{"compound": "HgVO₃", "space_group": "C2/m", "method": "DFT (r2SCAN)", "heat of formation [eV per atom]": -1.87}
{"compound": "CsLi2LaAs2", "space_group": "P-3m1", "method": "DFT (r2SCAN)", "heat of formation [eV per atom]": -1.08}
{"compound": "Ho₂S₃", "space_group": "C2/m", "experimental value": "Ho2S3 (monoclinic, P21/m): density 5.92 g/cm³", "method": "r²SCAN+rVV10", "mass per unit volume [g/cm3]": 5.68}
{"compound": "LiBF₄", "space_group": "C222₁", "method": "DFT (r2SCAN)", "shear modulus μ [GPa]": 4.6, "Young's modulus (Y) [GPa]": 10}
{"compound": "ordered Hf₁.₅Zr₁.₅N₄", "space_group": "R-3m", "method": "r²SCAN+rVV10", "heat of formation [eV per atom]": -1.86}
{"compound": "Ni₄MnO₅", "space_group": "R-3m", "method": "r²SCAN+U", "largest site-resolved magnetic moment [Bohr magnetons]": 4.18, "magnetic polarization J [T]": 0.00, "energy gain of the FM state over the most stable alternative spin configuration [meV per magnetic atom]": -105}
{"compound": "RbMn₂Zn₂As₃", "space_group": "P4mm", "method": "r²SCAN+rVV10", "mass per unit volume [g/cm3]": 5.19, "energy relative to the most stable decomposition products [meV per atom]": -8, "cohesive energy (E_coh) [eV per atom]": 3.01}
{"compound": "LiCdPS₄", "space_group": "I-4", "method": "r²SCAN+rVV10", "magnetic moment per atom [μB/atom]": 0.00}
{"compound": "CoCuBe4", "space_group": "F-43m", "method": "DFT (r2SCAN)", "largest site-resolved magnetic moment [Bohr magnetons]": 1.22, "magnetic polarization J [T]": 0.00, "abs(P(E_F)) [%]": 0.0, "energy gain of the FM state over the most stable alternative spin configuration [meV per magnetic atom]": -3}
{"compound": "LaLuSe₃", "space_group": "Cmcm", "method": "r²SCAN+rVV10", "mass per unit volume [g/cm3]": 6.94, "energy relative to the most stable decomposition products [meV per atom]": -10, "cohesive energy (E_coh) [eV per atom]": 5.63}
{"compound": "ZrCu2Be2Si", "space_group": "Cmmm", "method": "DFT (r2SCAN)", "volume [Å3/atom]": 12.2}
{"compound": "BaSr₂Ag₃P₃", "space_group": "P6₃/mmc", "method": "DFT (r2SCAN)", "magnetic moment per atom [μB/atom]": 0.00}
{"compound": "BaSrHfO₄", "space_group": "Pnma", "method": "HSEsol", "volume [Å3/atom]": 15.6}
{"compound": "Ba₂Co₂O₅", "space_group": "C2/c", "method": "r²SCAN+U", "volume [Å3/atom]": 15.8}
{"compound": "SrBiO2Cl", "space_group": "Cmmm", "method": "DFT (r2SCAN)", "mass per unit volume [g/cm3]": 5.90, "energy relative to the most stable decomposition products [meV per atom]": 31, "cohesive energy (E_coh) [eV per atom]": 4.41}
{"compound": "antifluorite Cu₂Se", "method": "hybrid DFT (HSE06)", "magnetic moment per atom [μB/atom]": 0.00}